Computed values

formula	space group	case	method	remark	result
trinickel aluminide	Pm-3m, cubic	L12-ordered, fully relaxed [100] tensile test	PBEsol	-	lateral strain ε_lat normal to the plane containing the load axis and [010] at 1% longitudinal tensile strain -0.4 %; lateral strain ε_lat normal to the plane containing the load axis and [010] at 2.5% longitudinal tensile strain -0.9 %; lateral strain ε_lat normal to the plane containing the load axis and [010] at 5% longitudinal tensile strain -1.7 %; lateral strain ε_lat normal to the plane containing the load axis and [010] at 7.5% longitudinal tensile strain -2.4 %; lateral strain ε_lat normal to the plane containing the load axis and [010] at 10% longitudinal tensile strain -3.0 %
zirconium trialuminide	I4/mmm, tetragonal	D0₂₃, [100] tension, lattice free to relax in all other stress components	r2SCAN	-	lateral strain ε_lat normal to the plane containing the load axis and [010] at 1% longitudinal tensile strain -0.1 %; lateral strain ε_lat normal to the plane containing the load axis and [010] at 2.5% longitudinal tensile strain -0.3 %; lateral strain ε_lat normal to the plane containing the load axis and [010] at 5% longitudinal tensile strain -0.6 %; lateral strain ε_lat normal to the plane containing the load axis and [010] at 7.5% longitudinal tensile strain -0.8 %; lateral strain ε_lat normal to the plane containing the load axis and [010] at 10% longitudinal tensile strain -1.0 %
tungsten	Pm-3n, cubic	A15 structure, uniaxial tension along [100], all other stress components relaxed	r2SCAN	-	lateral strain ε_lat normal to the plane containing the load axis and [010] at 1% longitudinal tensile strain -0.2 %; lateral strain ε_lat normal to the plane containing the load axis and [010] at 2.5% longitudinal tensile strain -0.5 %; lateral strain ε_lat normal to the plane containing the load axis and [010] at 5% longitudinal tensile strain -0.9 %; lateral strain ε_lat normal to the plane containing the load axis and [010] at 7.5% longitudinal tensile strain -1.4 %; lateral strain ε_lat normal to the plane containing the load axis and [010] at 10% longitudinal tensile strain -1.8 %; lateral strain ε_lat normal to the plane containing the load axis and [010] at 12.5% longitudinal tensile strain -2.4 %
beryllium telluride	F-43m, cubic	under [110] uniaxial tensile stress	r2SCAN	-	lateral strain ε_lat normal to the plane containing the load axis and [001] at 1% longitudinal tensile strain 0.0 %; lateral strain ε_lat normal to the plane containing the load axis and [001] at 2.5% longitudinal tensile strain -0.1 %; lateral strain ε_lat normal to the plane containing the load axis and [001] at 5% longitudinal tensile strain -0.1 %; lateral strain ε_lat normal to the plane containing the load axis and [001] at 7.5% longitudinal tensile strain -0.2 %; lateral strain ε_lat normal to the plane containing the load axis and [001] at 10% longitudinal tensile strain -0.2 %; lateral strain ε_lat normal to the plane containing the load axis and [001] at 12.5% longitudinal tensile strain -0.2 %
silicon carbide	F-43m, cubic	under uniaxial compression along [111], all other stress components relaxed	r2SCAN	-	[1-10] lateral strain at a longitudinal compressive strain of 24% 5.5 %; [1-10] lateral strain at a longitudinal compressive strain of 26% 6.5 %; [1-10] lateral strain at a longitudinal compressive strain of 28% 8.5 %
zirconium diboride	P6/mmm, hexagonal	AlB2 structure, under uniaxial tensile stress along [2-1-10]	r2SCAN	-	transverse strain along [0001] at 1% tensile strain -0.3 %; transverse strain along [0001] at 2.5% tensile strain -0.6 %; transverse strain along [0001] at 5% tensile strain -1.2 %; transverse strain along [0001] at 7.5% tensile strain -1.8 %; transverse strain along [0001] at 10% tensile strain -2.3 %
tungsten disulfide	P6_3/mmc, hexagonal	polytype 2H, tensile axis [10-10], other σ_ij = 0	r2SCAN+rVV10	-	lateral strain ε_lat normal to the plane containing the load axis and [-12-10] at 15% longitudinal tensile strain -2.5 %; lateral strain ε_lat normal to the plane containing the load axis and [-12-10] at 17.5% longitudinal tensile strain -2.8 %; lateral strain ε_lat normal to the plane containing the load axis and [-12-10] at 20% longitudinal tensile strain -3.1 %; lateral strain ε_lat normal to the plane containing the load axis and [-12-10] at 22.5% longitudinal tensile strain -3.5 %; lateral strain ε_lat normal to the plane containing the load axis and [-12-10] at 25% longitudinal tensile strain -3.8 %; lateral strain ε_lat normal to the plane containing the load axis and [-12-10] at 27.5% longitudinal tensile strain -4.1 %
Al3Sc	Pm-3m	L12 structure, under a constant hydrostatic pressure of 8 GPa, in tension along [100], other stresses relaxed, stress and strain counted from the hydrostatic state	r2SCAN	past the first instability in r2SCAN	transverse strain along [010] at 32.5% tensile strain -4.4 %; transverse strain along [010] at 35% tensile strain -4.8 %; transverse strain along [010] at 37.5% tensile strain -5.0 %; transverse strain along [010] at 40% tensile strain -5.2 %; transverse strain along [010] at 42.5% tensile strain -5.4 %; transverse strain along [010] at 45% tensile strain -5.5 %
phosphorus	Cmce, orthorhombic	black-P-type (axes a < c < b), uniaxial tensile stress along [010]	r2SCAN+rVV10	past the first instability in r2SCAN+rVV10	lateral strain ε_lat normal to the plane containing the load axis and [100] at 7.5% longitudinal tensile strain 0.7 %; lateral strain ε_lat normal to the plane containing the load axis and [100] at 10% longitudinal tensile strain 1.0 %; lateral strain ε_lat normal to the plane containing the load axis and [100] at 12.5% longitudinal tensile strain 1.2 %; lateral strain ε_lat normal to the plane containing the load axis and [100] at 15% longitudinal tensile strain 1.4 %
Pd	Fm-3m	in tension along [100], other stresses relaxed	r2SCAN	a lower, probably false magnetic state was set aside; past the first instability in r2SCAN	lateral strain ε_lat normal to the plane containing the load axis and [010] at 7.5% longitudinal tensile strain -2.8 %; lateral strain ε_lat normal to the plane containing the load axis and [010] at 10% longitudinal tensile strain -3.5 %; lateral strain ε_lat normal to the plane containing the load axis and [010] at 12.5% longitudinal tensile strain -4.1 %; lateral strain ε_lat normal to the plane containing the load axis and [010] at 15% longitudinal tensile strain -4.6 %; lateral strain ε_lat normal to the plane containing the load axis and [010] at 17.5% longitudinal tensile strain -5.0 %; lateral strain ε_lat normal to the plane containing the load axis and [010] at 20% longitudinal tensile strain -5.3 %
titanium nitride	Fm-3m, cubic	ordered alloy with Fe substituting for 1 of 8 Ti atoms, neutral Ti7FeN8 cell of symmetry Fm-3m, in tension along [100], other stresses relaxed	r2SCAN	-	transverse strain along [010] at 15% tensile strain -2.2 %; transverse strain along [010] at 17.5% tensile strain -2.5 %; transverse strain along [010] at 20% tensile strain -2.9 %
lithium fluoride	Fm-3m, cubic	under [111] uniaxial tensile stress	r2SCAN	past the first instability in r2SCAN	transverse strain along [1-10] at 32.5% tensile strain 0.8 %; transverse strain along [1-10] at 35% tensile strain 1.2 %; transverse strain along [1-10] at 37.5% tensile strain 1.7 %; transverse strain along [1-10] at 40% tensile strain 2.2 %; transverse strain along [1-10] at 42.5% tensile strain 2.6 %; transverse strain along [1-10] at 45% tensile strain 3.3 %